WMoO4 in P21/c, on the lattice of WVO4 by LAK -> DOS within ~0.4 eV of E_F 0.451 states/eV per atom, spin polarization near the Fermi level 12.72 %, maximum local spin moment 0.377 μB
InIr4LiO8 in F-43m, no. 216 by DFT (PBEsol) -> DOS within ~0.4 eV of E_F 0.332 states/eV per atom
MoSi8VW2 in P2/m, no. 10, +1% biaxial strain parallel to (010) by DFT (PBE) -> DOS within ~0.4 eV of E_F 0.262 states/eV per atom, energy difference ΔE with respect to the unstrained lattice 4.288 meV atom⁻¹, mean biaxial stress (tension positive) 5.030 GPa
LuNi4P2 in P42/mnm, +1.5% biaxial strain in the (100) plane, other dimensions held by DFT (PBEsol) -> DOS within ~0.4 eV of E_F 0.698 states/eV per atom, energy difference ΔE with respect to the unstrained lattice 7.364 meV atom⁻¹, mean biaxial stress (tension positive) 6.189 GPa
MoTe4W in Pm, no. 6 by DFT (LDA) -> DOS within ~0.4 eV of E_F 0.324 states/eV per atom
C2GeSi3 in Cm, no. 8 by DFT (PBE) -> DOS within ~0.4 eV of E_F 0.145 states/eV per atom
TaNb5P6 in Imm2 by DFT (r2SCAN) -> DOS within ~0.4 eV of E_F 0.217 states/eV per atom
NbTe2 (niobium ditelluride) in Pa-3, no. 205 by DFT (PBEsol) -> DOS within ~0.4 eV of E_F 1.310 states/eV per atom